Calculated properties

| Formula | System | Method | Result |
|---|---|---|---|
| product complex of the gas-phase protolysis Ti(N(CH3)2)4 + CH3CH(CH3)OH → Ti(CH3CH(CH3)O)(N(CH3)2)3 + HN(CH3)2 | singlet | ωB97X-D3(BJ) | hydrogen–nitrogen distance for the bond that the reaction forms 1.01 angstrom; Mayer bond order (MBO) of the H–N bond created during the reaction 0.94 |
| reactant complex of the gas-phase reaction Mo(N(CH3)2)4 + cyclo[NHSiH2NHSiH2] → Mo(cyclo[NSiH2NHSiH2])(N(CH3)2)3 + HN(CH3)2 | singlet; second reactant: a molecular model of a silazane ring of two Si; surface modeled: silicon nitride | ωB97X-V | hydrogen–nitrogen distance for the bond that the reaction forms 2.70 angstrom; Mayer bond order (MBO) of the H–N bond created during the reaction 0.00 |
| the reactant complex of the gas-phase protolysis Nb((CH3)3CN)(N(CH3)2)3 + (CH3)3CNH2 → Nb((CH3)3CNH)((CH3)3CN)(N(CH3)2)2 + HN(CH3)2 | singlet | ωB97X-D3(BJ) | hydrogen–nitrogen distance for the bond that the reaction forms 2.56 angstrom; Mayer bond order (MBO) of the H–N bond created during the reaction 0.00 |
| transition state of the gas-phase reaction Mo(cyclo[CH2CHCHCHCHCHCH])(CO)2 + Si(NH2)(OSiH3)3 → MoH(NHSi(OSiH3)3)(cyclo[CH2CHCHCHCHCHCH])(CO)2 | singlet path; second reactant: a molecular model of an amino group on oxide; surface modeled: silicon oxynitride | ωB97X-D3(BJ) | d(H–N) of the breaking bond 1.59 angstrom; H-N Mayer bond order (breaking bond) 0.13; bond-forming Mo···H distance 1.69 angstrom; MBO of the forming Mo–H bond 0.54; bond-forming Mo···N distance 2.18 angstrom; MBO of the forming Mo–N bond 0.47 |